[ωB97X-D3(BJ)] gaseous Hf(SH)4⁺, doublet, cation of: tetrakis(sulfanyl)hafnium: center-to-ligand d_min(Hf–S) = 2.370 Å, longest Hf(center)–S(ligand) distance = 2.475 Å, smallest sulfur–hafnium–sulfur angle = 73 degrees, maximum bond angle θ(S-Hf-S) = 120 degrees